[r2SCAN meta-GGA] V_O in TiN(111)/a-HfO2/TiN(111) with 5.2 additional O/nm², 4-fold Hf-coordinated site in a-HfO2, 3.6 Å from the electrode's outermost plane at interface 1, 8.6×10¹³ cm⁻² (remark: one site in one model; includes a wider rearrangement of the stack; only its sign was checked against measurements): change in n-type Schottky barrier height, ΔSBH_n (positive with rising EWF) = -0.05 eV